PBEsol run on RbTl₃In₄Se₄ [No. 8] (remark: doubtful: the cell and its end members may not have kept one structure) finished: formation energy referenced to the Cmcm phases of RbInSe and TlInSe = -5.295 meV atom⁻¹
PBEsol run on BaCa₂F₆ [No. 71], at the lattice parameters of BaPb₂F₆ finished: frequency of the lowest Γ-point optical mode (negative values denote imaginary frequencies) = -56.45 cm-1, average high-frequency dielectric constant = 2.262, n∞ (orientational average) = 1.504
r2SCAN run on Y₂CuAl [No. 225] finished: calculated Eg = 0.0 eV
PBEsol run on Na₄AuBr₂Cl [No. 10] finished: static k value = 7
PBE0 run on Ag₂BiGaSe₄ [No. 82], at the lattice parameters of Ag₂InGaSe₄ finished: calculated Eg = 2.4 eV
HSE06 run on FrCs₂TaO₄ [No. 121] finished: calculated direct band gap = 4.605 eV
SevenNet-l3i5 (machine-learned potential) run on Y₂TiIn₂ [No. 71] finished: ΔHf = -0.3 eV per atom
r2SCAN+D3(BJ) run on Pt₃S₅O [No. 146] finished: ΔHf = -0.5 eV per atom
EAM (force field) run on MoNi [P4/nmm] (remark: doubtful: it relaxed to a cell whose proportions differ from the given one's by over 8%; without LO-TO splitting) finished: highest phonon wavenumber at q = 0 (without LO–TO splitting) = 234 cm-1
HSE06 run on VTi₃Si₂Ge₂ [No. 47] finished: density of states N(E) averaged over approximately EF ± 0.2 eV = 0.430 states/eV per atom
DD-RSH-CAM run on Ca₂HgF₆ [No. 71], +2.4% equibiaxial strain in (001) finished: calculated Eg = 8.7 eV
PET-OMat-S+D3(BJ) (machine-learned potential) run on GaSb3SeTe5 [Pm] finished: frequency of the lowest Γ-point optical mode (negative values denote imaginary frequencies) = 33.20 cm-1
mBEEF run on PtCoSi₂ [No. 4] (remark: doubtful: it includes the strain energy of another functional's geometry) finished: ΔHf = -0.4 eV per atom
MS1 run on Cd₃Hg₃Se₂Te₃S [No. 8] (remark: doubtful: it includes the strain energy of another functional's geometry) finished: ΔHf = -0.4 eV per atom
PBEsol run on V₂W₂CN [No. 119] finished: elastic stiffness coefficient c33 = 415.6 GPa, elastic stiffness coefficient c44 = 145.3 GPa, Drude ħω_p (rms average over x, y and z) = 4.416 eV, unscreened plasma energy in the basal plane = 4.483 eV, Drude ħω_p (c-axis component) = 4.279 eV, ρ0λ averaged over transport directions = 10.78 10⁻¹⁶ Ω m²
HSE06 run on VIr₂Zn [No. 123], -1% equibiaxial strain in (001) finished: calculated Eg = 0.0 eV